[PBEsol] lanthanum cobalt oxide in Imma: total magnetic moment per atom = 0.23 μB per atom [measured: LaCoO3 (perovskite, pseudocubic): saturation moment per atom = 0.7 μB (10 K, per Co, at 25 kOe in plane; epitaxial film, tensile-strained on SrTiO3/Si(100), SQUID magnetometry)]